r2SCAN+rVV10 gives ScOI (C2/m) a formation energy of -2.84 eV atom⁻¹.

GGA-PBE predicts that Al6Pt7Lu4 (No. 229) has a formation energy of -1.12 eV atom⁻¹.

HSE06 hybrid DFT predicts that PdCsF3 (No. 166) has a formation energy of -2.01 eV atom⁻¹.

r2SCAN+rVV10 predicts that MgCdSe2 (Pmc21) has a formation energy of -1.09 eV atom⁻¹.

r2SCAN meta-GGA predicts that Mn3Ba2As4 (No. 11) has a formation energy of -0.99 eV atom⁻¹.

r2SCAN meta-GGA predicts that Na7K5O6 (No. 1) has a formation energy of -1.23 eV atom⁻¹.

r2SCAN+U gives Fe3Co2Cs3O10 (No. 5) a formation energy of -1.49 eV atom⁻¹.

r2SCAN meta-GGA gives Ir6TaZr (No. 225) a formation energy of -0.79 eV atom⁻¹.

r2SCAN+rVV10 predicts that Tl3BiTe3 (Cc) has a formation energy of -0.31 eV atom⁻¹.

r2SCAN+U predicts that CrWI2Cl4 (P-1) has a formation energy of -0.93 eV atom⁻¹.

r2SCAN+rVV10 predicts that SnPbO2 (No. 99) has a formation energy of -1.37 eV atom⁻¹.

r2SCAN+rVV10 predicts that TiLiP2S6 (No. 149) has a formation energy of -0.83 eV atom⁻¹.